Simulation summary

| Crystal | Space group | Case | Method | Result |
|---|---|---|---|---|
| Sb2AlP2As | P3m1 | - | PBE | theoretical band-gap energy 0.00 eV |
| delta-tungsten mononitride | P-6m2 | +2.4% (0001) biaxial strain, out-of-plane dimension fixed | r2SCAN | electronic DOS in a window of about ±0.2 eV centered on the Fermi energy 0.516 states/eV per atom; Fermi velocity averaged over the Fermi surface 6.960 10⁵ m/s; elastic strain energy 29.53 meV atom⁻¹; avg. in-plane stress (+ = tension) 18.66 GPa |